Within TASK on r²SCAN geometries, P6_3mc GaN with a substitutional Si_Ga concentration of 9.2×10²⁰ cm⁻³ (2.08% of Ga sites) (neutral dopants in a periodic supercell, undoped r2SCAN lattice parameters, without SOC) (remark: the same calculation in HSE06 missed its lab check) is found to have an optical bandgap increase with EF raised rigidly in the undoped host bands to give the same electron count of 1.313 eV, an electron optical mass (pristine host, rigid-band model, same carrier concentration) of 0.406 m0 and an unscreened ħω_p (undoped host, rigid bands, same electron concentration) of 1.76 eV. As-substituted Mo(111) (one host atom replaced in the top layer) was studied in RPBE on rescaled rev-vdW-DF2 geometries (remark: the same calculation in rev-vdW-DF2 missed its lab check on pure metals), where its formation energy of substitutional As at the Mo site relative to AsH₃(g) − 3/2 H₂(g) and Mo(s) equals -2.45 eV and its E_seg (vs. equivalent site 5.2 Å deep, negative when this site is preferred) equals -2.83 eV. Within DFT-r2SCAN, an In atom (neighbours O at 2.14, 2.16, 2.31 and 2.43 Å; nearest metal Zn at 3.01 Å; 2.47 Å from the defect) with the most spin in its sphere at an O vacancy holding one H (charge 0; as H on metal; the missing O was bonded to 1 In, 1 Ga and 1 Zn; nearest metals Ga at 1.8 Å, Zn at 2.1 Å, In at 2.5 Å, Zn at 2.7 Å and Zn at 3.2 Å) in amorphous InGaZnO₄ (remark: a learned potential made the glass; it may ionize in a larger cell; this form is never the stable one in HSE06) is found to have a s contribution to the local spin moment in the PAW sphere of 0.178 electrons, a p-orbital spin population in the atom's PAW sphere of 0.056 electrons and a d-orbital spin population in the atom's PAW sphere of 0.004 electrons. An O atom (bonded to 4 In; 3.18 Å from the defect) at an O vacancy holding one H (charge -1; as H on metal; the missing O was bonded to 2 In and 1 Ga; nearest metals In at 1.4 Å, In at 1.9 Å, Ga at 2.2 Å, In at 3.4 Å and In at 3.4 Å) in amorphous In-Ga oxide (In:Ga = 2:1) was studied in DFT-r2SCAN (remark: not checked against measurements; a learned potential made the glass; metals trap two of the electrons, and in HSE06 such forms are almost never as stable as charge +1; without the cell's charged background, about 0.2 eV higher per unit of positive charge; with the core hole its sign may differ), where its initial-state O 1s core-level binding energy shift relative to the O average in the defect-free film equals -0.54 eV and its initial-state contribution to the O 1s binding energy shift, referenced to the same atom with no defect present equals -0.35 eV. Within rev-vdW-DF2, dissociation of adsorbed CH₃CH(CH₃)OH into CH₃CH(CH₃)O* and H* on Si-terminated C54 TiSi₂(111) is found to have a TS O···H distance (bond cleavage) of 1.31 Å, a modulus of the imaginary harmonic frequency of the transition structure on a rigid slab of 1307 cm^-1, a net atomic Bader charges summed over the adsorbate in the transition state of -0.55 e and a zero-point energy contribution to the forward activation barrier of -0.18 eV. a parallel bilayer of boron phosphide on MoS2 in AbA Ca stacking (bottom-up stacking notation, uppercase anions, strained into a commensurate 1×1 cell) was studied in HSE06 on r²SCAN+rVV10 geometries (remark: not checked against measurements), where its calculated E_gap equals 1.28 eV. Within rev-vdW-DF2//r²SCAN+rVV10, the reaction O-H* + Hf(MeCp)2Me2 → O-Hf(MeCp)2Me* + CH4 (Hf(MeCp)2Me2 = dimethylbis(methylcyclopentadienyl)hafnium) at a full inhibitor layer of (dimethylamino)trimethylsilane (bound by SiMe3(NMe2) + H* → SiC3H9* + C2H7N; 2.8 per nm²), less one molecule per cell, on amorphous SiO2 with 4.1 OH per nm² (1.45 nm² cell) (remark: not checked against measurements; one patch of a glass that a learned potential made; the slab has a lower form) is found to have a TS energy relative to separated reactants of 0.40 eV, an activation barrier from the adsorbed state of 1.19 eV, an inhibitor-induced shift in transition-state energy (inhibited minus uninhibited surface, each at its best site) of 0.85 eV, an adsorbed-product state energy with respect to the isolated reactants of -1.25 eV and an overall reaction energy, separated reactants to separated products of -1.77 eV. Lu₂ReC₂ [Pnma, No. 62] (at the r2SCAN equilibrium geometry, lattice constants ordered b < a < c) was studied in DFT-HSE06, where its ρ₀λ product along a (constant mean free path approximation) equals 22.2 ×10⁻¹⁶ Ω m², its b-axis ρ₀λ figure of merit in the constant-mean-free-path approximation equals 21.8 ×10⁻¹⁶ Ω m², its (ρ₀λ)_c, constant mean free path equals 40.3 ×10⁻¹⁶ Ω m² and its resistivity times electron mean free path (same λ for all states, from the directional mean of the conductivity) equals 25.9 ×10⁻¹⁶ Ω m². CaNi₂Si [P6₃/mmc, No. 194] ((101̄1) surface orientation, in-plane transport direction orthogonal to [1̄21̄0], no grain boundaries, purely diffuse surface scattering) was studied in r²SCAN + a Boltzmann size-effect model (remark: not checked against measurements; its bulk resistivity comes from a calculation that missed its lab check), where its square-wire resistivity at 295 K and 5 nm linewidth equals 142 uOhm cm, its square-wire resistivity at 295 K and 10 nm linewidth equals 87.1 uOhm cm and its square-wire resistivity at 295 K and 20 nm linewidth equals 60.1 uOhm cm. gaseous GeCl2(OH)2 (name: dichlorodihydroxygermane) was studied in binary-encounter-Bethe (BEB) theory on Hartree-Fock orbitals with an ωB97M-V threshold (remark: not checked against measurements), where its electron-impact total ionization cross section (TICS) at 100 eV equals 11.3 Å², its electron-impact total ionization cross section (TICS) at 200 eV equals 9.23 Å², its electron-impact total ionization cross section (TICS) at 500 eV equals 5.51 Å² and its electron-impact total ionization cross section (TICS) at 1000 eV equals 3.36 Å². Within r²SCAN+rVV10, CO adsorbed on bare rutile SnO2(110) (coverage 0.78 per nm², intact) (remark: electrons probably enter the slab's conduction band, so it's sensitive to the cell and method; a lower structure may have been missed; a bond of the surface opens) is found to have a non-local van der Waals contribution to the adsorption energy of -0.12 eV, a change in zero-point energy upon adsorption of 0.14 eV and a largest harmonic wavenumber of the adsorbed species of 1876 cm^-1. the electron-induced cleavage of a free C₂H₅I molecule into neutral CH₂I, the CH₃⁺ fragment ion and 2 outgoing electrons (parent molecule: iodoethane) was studied in ωB97M-V//ωB97X-D3(BJ), where its thermodynamic threshold (T = 0 K) equals 13.56 eV. a 2-atom W cluster on bare RuO2(110) (lowest form found, including any reaction with the surface) was studied in RPBE (remark: the same calculation in r2SCAN+rVV10 missed its lab check; it reacts with the surface, and a lower structure may well be missing; the slab's magnetism may be an artefact), where its energy gain per atom on clustering of isolated adatoms (positive if clustering is favorable) equals -0.43 eV, its formation energy per atom relative to the bulk metal equals -0.55 eV and its average energy per atom needed to remove all atoms of the cluster from the surface to vacuum as free atoms equals 8.20 eV. substitutional tungsten on an nickel site in a-Ni₆₀Nb₄₀ (averaged over sites) was studied in RPBE on r²SCAN geometries (remark: the same calculation in r2SCAN missed its lab check; a learned potential made the glass; only 1 site gave a value; sites were chosen for an easy hop of the host's atom), where its vacancy-hop activation energy relative to Ni self-diffusion (migration barrier difference minus binding energy) equals -0.01 eV. an interstitial Zn atom in a-SiOₓ (x = 1.75) (charge state q = +1, electron chemical potential at midgap, average over the cells' most stable sites) was studied in HSE06 on r²SCAN geometries (remark: not checked against measurements; the glass is a bond-switching model), where its E_sol vs. isolated Zn atom equals 1.62 eV. Fd-3m Ge with [Te_Ge] = 1.4×10²¹ cm⁻³ (3.12% of lattice sites) (periodic neutral impurities, r2SCAN lattice of the undoped host, spin-orbit coupling neglected, conduction band minimum taken at the L point) was studied in LAK on r²SCAN geometries (remark: not checked against measurements), where its height of the Fermi level above the conduction band bottom for rigid-band doping of the pure crystal to the same free-electron density equals 0.629 eV and its density of states at the Fermi energy for a rigid-band model of the pristine host with equal electron density equals 1.2e+22 per eV per cm³. Within DD-PBE0 on r²SCAN+rVV10 geometries, a rutile TiO₂/HfO₂ (100) superlattice (period of 2 + 2 cation planes, relaxed to zero stress, Pc symmetry) (remark: not checked against measurements) is found to have a calculated E_gap of 3.95 eV. Tetrakis(dimethylamido)titanium adsorbed on clean Co(0001) surface (A = 0.84 nm² per cell) was studied in transition-state theory on rev-vdW-DF2//r²SCAN+rVV10 (remark: this method missed its lab check on desorption; crowded by its periodic images), where its activation energy of non-dissociative desorption at 250 °C (Arrhenius) equals 1.71 eV, its log10 of the first-order rate constant for molecular desorption in s⁻¹ at 150 °C equals 2.1, its log10 of the first-order rate constant for molecular desorption in s⁻¹ at 250 °C equals 6.0, its log10 of the first-order rate constant for molecular desorption in s⁻¹ at 350 °C equals 8.6 and its log10 of the first-order rate constant for molecular desorption in s⁻¹ at 450 °C equals 10.5. Within HISS, a threefold-coordinated C atom with one dangling bond and three Si neighbours, near the interface between Al₂O₃ and 4H-SiC(0001) (C-face (0001̄) 4H-SiC under study at interface 2 with Al₂O₃, defect depth 1.1 Å in the 4H-SiC) (remark: one site in one model; the same calculation in HSE06 failed its lab check) is found to have a 0/-1 trap level above the valence band edge of 4H-SiC of 1.71 eV. Within HSE06+rVV10 on r²SCAN+rVV10 geometries, single Mo atom on unsupported 1H-phase MoTe₂ monolayer with one substitutional O at an upper-face Te site (remark: the same calculation in r2SCAN+rVV10 missed its lab check) is found to have a binding energy at the most stable site, relative to the free atom (positive = bound) of 4.50 eV, an energy of the transition state for crossing the sheet, with the free atom as zero of -0.44 eV, a ΔE_min (ref. adatom on pristine sheet) of -3.33 eV and an energy relative to an adatom on the pristine sheet at the transition state for passing through of 0.73 eV. Within r²SCAN+rVV10, Al₀.₆₇Sc₀.₃₃N (wurtzite), B content 16.7% of cation sites ((0001) epitaxial film, -1% biaxial strain, alloy modeled by one Al₂₄Sc₁₆B₈N₄₈ SQS) is found to have a CN_eff(Al) of 4.0, a mean bond length around Al of 1.891 Å, a CN_eff(Sc) of 4.1, a mean bond length around Sc of 2.084 Å, a CN_eff(B) of 3.2 and a mean bond length around B of 1.536 Å. Within r²SCAN+rVV10, one triplet O2 molecule in organosilicate glass (SiCOH) with CH3/Si = 1 (Si₂₂C₂₂O₃₃H₆₆ model) (at the minimum-energy site of one simulation cell, centre 2.45 Å from the closest atom of the guest-free glass, closest contact O···H = 2.72 Å) (remark: not checked against measurements; the glass is a bond-switching model; the search can miss sites where the gas takes an electron or reacts) is found to have an E(host + dissolved gas) − E(host) − E(free gas) of -0.26 eV and a zero-point correction to the dissolution energy of 0.02 eV. the CoCl₂ + H → CoCl + HCl reaction with all species adsorbed on Al/Co-terminated CoAl(110) was studied in rev-vdW-DF2 (remark: the program warned about an electronic state), where its TS Co···Cl distance (bond cleavage) equals 3.81 Å, its Cl···H distance in the TS geometry (bond making) equals 1.30 Å, its modulus of the imaginary harmonic frequency of the transition structure on a rigid slab equals 37 cm^-1, its net atomic Bader charges summed over the adsorbate in the transition state equals -0.89 e and its zero-point energy contribution to the forward activation barrier equals 0.00 eV. Within PBEsol + Landauer transport, the twin boundary on (314) in C11b WSi₂ (remark: the same calculation in r2SCAN missed its lab check on pure metals' clean boundaries; may not be converged; sensitive to the cell, as the crystal has few channels) is found to have a specific resistance of 7.84 fΩ m², an average electron reflection coefficient of 55.5 % and an area-normalized Landauer conductance of 0.07080 ×10¹⁵ S/m². a freestanding (001)-oriented antipolar Pbca HfO₂ thin film with a thickness of 6 cation layers (+1.5% biaxially strained bare slab, indexed to a 10.0 × 5.2 × 5.0 Å cell) was studied in r²SCAN+rVV10 (remark: not checked against measurements; the k-mesh can miss a band edge), where its electron affinity E_vac − EC (bulk EC, avg. of both faces) equals 2.63 eV. Within binary-encounter-Bethe (BEB) theory on Hartree-Fock orbitals with an ωB97M-V threshold, gaseous SnEtCl3 (name: trichloro(ethyl)tin) (remark: not checked against measurements) is found to have an electron-impact total ionization cross section (TICS) at 100 eV of 16.7 Å², an electron-impact total ionization cross section (TICS) at 200 eV of 13.0 Å², an electron-impact total ionization cross section (TICS) at 500 eV of 7.44 Å² and an electron-impact total ionization cross section (TICS) at 1000 eV of 4.47 Å². gaseous PtS2 (name: platinum disulfide) was studied in ωB97M-V//ωB97X-D3(BJ) (remark: not checked against measurements; unsure, as CCSD(T) disagrees; spin-contaminated; a ground state's spin is unsure), where its adiabatic IE with rearrangement upon ionization equals 9.06 eV. Within r²SCAN+rVV10, a surface O atom (bonded to H and Si; accepting an H bond from N, donating an H bond to N; level with the surface's top heavy atom; one of 9 alike) of (0001) surface of β-Si₃N₄ with OH and NH coverages of 6.0 and 6.0 nm⁻² (remark: the surface is metastable, as it has a lower form) is found to have a bond length d(O-H) of 0.97 Å, a bond length d(O-Si) of 1.63 Å, an accepted H-bond length (H···acceptor, N donor) of 2.20 Å and a H···acceptor distance of the hydrogen bond donated to N of 2.00 Å. the oxidation of the Si–Si bond in the silicon cluster model SiH₂(OH)-SiH(SiH₃)₂ by HO₂⁻ in aqueous solution (3 more waters included explicitly, 1 mol dm⁻³ etchant, oxidation proceeds stepwise) was studied in ωB97M-V/C-PCM//B3LYP-D4 (remark: this method missed its lab check; the change with temperature is unreliable), where its common logarithm of the transition-state theory (TST) rate per bond per second in 1 molar etchant at 80 °C equals 8.7. the reaction of SnCl₂ with SiH₄ to form Sn(SiH₃)Cl and HCl in the gas phase was studied in r²SCAN-D4//ωB97X-D3(BJ) (remark: not checked against measurements; the saddle lies below the separated products), where its activation enthalpy at 298 K relative to the separated reactants on the singlet surface equals 114.4 kJ/mol. Within PBE0-D3(BJ)//ωB97X-D3(BJ), the product complex of the gas-phase protolysis Rh(CH2CHCH2)3 + (CH3)3CNH2 → Rh((CH3)3CNH)(CH2CHCH2)2 + CH3CHCH2 (in the singlet electronic state) (remark: not checked against measurements) is found to have a relative enthalpy ΔH at 298 K (isolated reactants taken as zero) of 55.4 kJ/mol. Within r²SCAN-D4//ωB97X-D3(BJ), the gas-phase dissociative electron attachment e⁻ + MoO(NMe2)2 → MoO(NMe2) + NMe2⁻ (remark: not checked against measurements) is found to have a thermodynamic threshold (T = 0 K) of 2.64 eV.